Simulation summary

clean ruthenium (0001) surface, reaction Hf(NMe2)4 → C8H23HfN4* + H* (by C-H scission; Hf(NMe2)4 = tetrakis(dimethylamido)hafnium) at a full inhibitor layer of (dimethylamino)trimethylsilane (bound by SiMe3(NMe2) → SiC5H14N* + ½ H2; 1.9 per nm²), less one molecule per cell,, 1.57 nm² supercell, gas pressure 10 Pa
functional: transition-state theory on r2SCAN+rVV10
remark: not checked against measurements; an unconfirmed saddle; the inhibitors move aside, over an unknown barrier; with estimated vibrations
base-10 logarithm of the reverse rate coefficient in s⁻¹ at 250 °C: 2.6
log10 of the reaction probability at 250 °C: 0.0

isolated neutral Al–Ir diatomic system, state: lowest found, energy reference: free atoms
functional: scalar-relativistic PBE0
remark: not checked against measurements; lacks spin-orbit coupling, which matters here
V(r = 0.9 Å): 179.4 eV
V(r = 1 Å): 112.1 eV
V(r = 1.1 Å): 70.21 eV
V(r = 1.2 Å): 43.55 eV
V(r = 1.3 Å): 26.70 eV
V(r = 1.4 Å): 15.91 eV

rutile magnesium fluoride, chlorine substituting for fluorine
functional: r2SCAN with HSE06 band edges
remark: such peaks were too low in GaN
luminescence band maximum for radiative capture of an electron by the defect with charge +1: 6.32 eV

initially bare β-Si3N4(10-10), after replacing 1.5 N per nm² by 3 F each, 1.32 nm² cell
functional: r2SCAN+rVV10
remark: a rebuilt layer, which a real surface needn't reach
mean Bader charge per added fluorine atom bonded to 1 Si: -0.86 e
mean bonded F-Si interatomic distance, added F attached to 1 Si: 1.574 angstrom

amorphous phase of In-Ga-Zn-O with 4:2:3 cation stoichiometry, 10 O atoms (those within 4 Å of the defect) at interstitial H (charge -1; as H on metal; nearest metals Zn at 1.6 Å, In at 1.9 Å, In at 2.4 Å, In at 3.1 Å and In at 3.2 Å)
functional: r2SCAN meta-GGA
remark: not checked against measurements; a learned potential made the glass; usually not the lowest form at this charge; includes a lasting rearrangement of the glass; without the cell's charged background, about 0.2 eV higher per unit of positive charge
mean O 1s ΔBE (initial state, same atoms, defective minus defect-free): 0.01 eV

(0001) surface of AlN with three quarters of the outermost aluminum atoms bonded to NH2 and the remainder to NH3, band of the torsion of NH3 bonded to Al (mixed with the motion of the slab's own bonds; one mode per cell), computational cell 1.0 nm² in area
functional: rev-vdW-DF2
remark: the slab has an unscreened polarization field
harmonic frequency: 546 cm^-1

alpha-quartz SiO2 (P3221), Cu on Si's site, net spin 4 μB at charge +1 and 3 μB at charge 0
functional: DD-r2SCAN
remark: the same atoms are lower as another defect
total mass-weighted distortion ΔQ (+1/0): 4.19 amu^½ Å
max. atomic displacement, +1/0: 0.31 angstrom

tetragonal (P42/nmc) Hf0.5Zr0.5O2 with La on 12.5% of the cation sites and Ta on 12.5% of the cation sites, stress-free, one quasi-random Hf12Zr12La4Ta4O64 cell
functional: r2SCAN+rVV10
remark: not checked against measurements; the tetragonal cell is distorted, and is tetragonal only on average; the atoms moved further after the cell was relaxed, which leaves some stress
shortest edge length of the pseudo-cubic unit cell: 5.148 angstrom
intermediate pseudocubic lattice constant: 5.159 angstrom
largest of the three pseudocubic cell lengths: 5.228 angstrom

rutile germanium dioxide (P42/mnm), complex formed by nitrogen substituting for oxygen and arsenic substituting for germanium, q = 0
functional: r2SCAN meta-GGA
O Bader charge (one atom, 2.0 Å from the defect center): -1.24 e
O Bader charge averaged over 2 atoms located 2.1 Å from the center of the defect: -1.25 e
Ge Bader charge (one atom, 2.2 Å from the defect center): 2.51 e
O Bader charge (one atom, 2.2 Å from the defect center): -1.24 e
Ge Bader charge (one atom, 2.5 Å from the defect center): 2.53 e
O Bader charge (one atom, 2.8 Å from the defect center): -1.22 e

otherwise hydrogen-terminated 4H-SiC(0001) surface with steps one bilayer high, reaction NH2* → NH* + H* (decomposition of an adsorbed fragment; the group's H moves to a surface C atom that is two bonds from its site) at two neighbouring atoms of a step's edge (C-NH2 and bare C), slab model with a 2.62 nm² lateral cell
functional: r2SCAN+rVV10
remark: the reference surface relaxed to a lower form
H-C internuclear distance across the new bond in the optimized product structure: 1.10 angstrom

La-doped wurtzite Ga0.75Sc0.25N with La on 2.08% of cation sites, zero stress, one Ga35Sc12LaN48 special quasirandom structure (SQS)
functional: r2SCAN+rVV10
remark: not checked against measurements
static dielectric constant perpendicular to c at fixed strain: 10.81
low-frequency dielectric constant for E ∥ c, clamped cell: 13.10

OH-covered Cu2O(100) (5.6 bridging OH per nm²), a model for native Cu oxide, reaction O-H* + MoCl5 → O-MoCl4* + HCl at a full inhibitor layer of bis(dimethylamino)dimethylsilane (bound by SiMe2(NMe2)2 + H* → SiC4H12N* + C2H7N; 1.4 per nm²), 1.43 nm² supercell, gas pressure 10 Pa
functional: transition-state theory on optB88-vdW//r2SCAN+rVV10
remark: not checked against measurements; an unconfirmed saddle; with estimated vibrations
Arrhenius activation energy referenced to the adsorbed state at 400 °C: 0.74 eV
log k (base 10, k in s⁻¹) for the surface reaction from the adsorbed state at 400 °C: 7.7
base-10 logarithm of the reverse rate coefficient in s⁻¹ at 400 °C: 6.5
log10 of the reaction probability at 400 °C: 0.0

gas-phase reaction Sn(vinyl)Cl3 → SnHCl3 + C2H2
functional: ωB97M-V//PBE0-D3(BJ)
remark: not checked against measurements
single-step enthalpy barrier at 298 K: 353.2 kJ mol⁻¹
single-step Gibbs free energy barrier at 298 K and 1 bar: 354 kJ mol⁻¹
single-step Gibbs free energy barrier at 500 K and 1 bar: 354 kJ mol⁻¹
single-step Gibbs free energy barrier at 700 K and 1 bar: 352 kJ mol⁻¹

polar orthorhombic (Pca21) Hf0.5Zr0.5O2 with B on 6.25% of the cation sites and compensating vacancies on 1.56% of the O sites, stress-free, one quasi-random Hf15Zr15B2O63 cell
functional: DFT (PBEsol)
remark: not checked against measurements; uncertain, as one strain is very soft
Hill average of the bulk modulus, KH: 193 GPa
shear modulus G (VRH): 85 GPa

gaseous SiH(NMe2)⁻, doublet, anion of: (dimethylamido)hydridosilicon
functional: ωB97X-D3(BJ)
remark: more diffuse functions might bind the anion more; the ion is at best metastable
E_ZPE: 2.397 eV

H interstitial close to the Si(111)/SiO2 interface, 5.3 Å inside a-SiO2 from interface 2, coordinated by 1 O (q = +1) or 1 Si (q = -1)
functional: HSE06 hybrid DFT
remark: one site in one model; shallow levels aren't counted
equilibrium charge state at EF = E_VBM of Si: 1 e
q(EF = EC), Si: -1 e